crystal & system & theory & remark & energy released on binding a free Br atom, with the defect in charge state 0 both before and after [eV] & Br detachment energy to a free atom (electron chemical potential at the Si valence band top, positive if bound) [eV] & bromine binding energy referenced to the free atom for a Fermi level in the middle of the silicon band gap (positive when bound) [eV] & Br binding energy with respect to the isolated atom, Fermi energy at the conduction-band edge of Si (positive if binding is favourable) [eV] \\
\hline
Si4O5N2 on Si(001) & Si dangling bond (backed by three Si, a centre of the Pb family) with added Br near the interface, 0.9 Å into the Si from interface 1 & hybrid DFT (HSE06) & one site in one model; the site was built around H, so may be tight; a lower structure may be missing; not checked against measurements & 1.03 & 1.03 & 1.03 & 0.98 \\